1. Sc₃S₂ in R3̄c: SevenNet-0 (machine-learned potential) formation energy -1.48 eV/atom
2. Ba₃SrPt in R3̄m, calcium atom occupying a strontium lattice site (Ca_Sr), on 1 of 7 sublattice sites: r2SCAN meta-GGA density of states within about 0.4 eV of the Fermi level 0.725 states/eV per atom
3. L12 Ni₃Fe(311) in Pm3̄m, 5.3 Å thick: GGA-PBEsol density of states within about 0.2 eV of the Fermi level 1.118 states/eV per atom, spin polarisation near the Fermi level -70.96 %, largest spin moment on one atom 3.053 μB
4. BaTa2As2O11 in R-3m, Ge substituting for As, 12.5% Ge: SCAN+rVV10 (remark: doubtful: the cell's symmetry or starting geometry may have kept it from a lower structure) largest spin moment on one atom 0.455 μB
5. Ti6Ga2P in P-62m, Mn substituting for Ti (12-fold site), 1 in 18: r2SCAN+rVV10 density of states within about 0.4 eV of the Fermi level 0.733 states/eV per atom
6. La₂AsSe(110) in P4/mmm, 9.1 Å thick: r2SCAN+SOC (remark: doubtful: it includes the strain energy of another functional's geometry) surface energy 0.60 J/m2
7. Au₁₂Ge in Im3̄, copper atom occupying a gold lattice site (Cu_Au), on 1 of 24 sublattice sites: WC (remark: doubtful: it includes the strain energy of another functional's geometry) substitution energy 0.09 eV
8. ZrNbSn in I4/mmm: r2SCAN+D3(BJ)-ATM formation energy -0.49 eV/atom